Calculated properties

Q: What does optB86b-vdW give for manganese(II) pyroarsenate (space group #12) (remark: not the ground state)?
A: The magnetic moment is 0.91 Bohr magnetons per atom.

In the lab, unstrained LiTaO3 (R3c) shows a thermal conductivity of 4.4 W/(m K) (298 K).
Task: estimate the r2SCAN meta-GGA result for LiNbO3-type lithium tantalate (-1.5% strain applied along the [0001] axis) (remark: doubtful).
Answer: κL,c(300 K) 8.850 W/mK

Q: What does HSE06 hybrid DFT give for CoMn (space group Pm-3m)?
A: The magnetic moment is 2.86 Bohr magnetons per atom.

Task: estimate the HSE06 hybrid DFT result for Mg7Se2Te5 (space group #160) ([11-20]–[0001] shear strain: +1.8%).
Answer: calculated bandgap 2.69 eV

Task: estimate the DFT (PBEsol) result for MoN6Nb2Zr3 (space group #187).
Answer: compression modulus 301 GPa

Q: What does HSE06 hybrid DFT give for HgLi2SeSnTe3 (space group #8)?
A: The calculated lowest direct bandgap is 1.259 eV and the hole effective mass (harmonic mean over directions) is 0.352 mₑ.

In experiments on AlZr2 (phase not stated), the band gap is 0 eV (metallic, no gap).
Task: estimate the mBEEF result for AlZr2 (space group #140).
Answer: calculated bandgap 0.00 eV

Task: estimate the DFT (PBEsol) result for O3PdSr (space group #63) (remark: doubtful).
Answer: εs 15.7

Task: estimate the r2SCAN meta-GGA result for Ag2GeS3SeZn (space group #8).
Answer: maximum zone-centre vibrational frequency of the computational cell 366.9 cm-1 and ΔH_mix relative to Ag2ZnGeS4 (I-42m) and Ag2ZnGeSe4 (I-42m) 1.736 meV/atom

Task: estimate the r2SCAN meta-GGA result for Cr4Pd (space group Fmmm).
Answer: density of states N(E) averaged over approximately EF ± 0.2 eV 0.946 states/eV per atom

Q: What does MACE-MPA-0 (machine-learned potential) give for Y2Ir2Cu (space group Immm) (-4.5% uniaxial strain along [010])?
A: The minimum optical phonon frequency ω_min at the Γ point (imaginary modes negative) is 79.83 cm-1.

Q: What does HSE06+D3(BJ) give for aluminium sulphide (space group #12)?
A: The minimum optical phonon frequency ω_min at the Γ point (imaginary modes negative) is 61.16 cm-1.

Task: estimate the HISS result for Cu3SbTe2S2 (space group Cmm2).
Answer: density of states N(E) averaged over approximately EF ± 0.4 eV 0.105 states/eV per atom and maximum zone-centre vibrational frequency of the computational cell 314.6 cm-1

Q: What does HSE06 hybrid DFT give for AlO3Sr (space group #221)?
A: The density of states N(E) averaged over approximately EF ± 0.4 eV is 0.514 states/eV per atom and the maximum zone-centre vibrational frequency of the computational cell is 718.9 cm-1.

Task: estimate the TPSS result for BeN2OPb3 (space group #123) (remark: doubtful: it includes the strain energy of another functional's geometry).
Answer: formation enthalpy -0.02 eV atom⁻¹

Task: estimate the DFT (PBEsol) result for Ti4Mo3Rh (space group Pmmm) (remark: without LO-TO splitting).
Answer: highest Γ-point phonon frequency 274 cm-1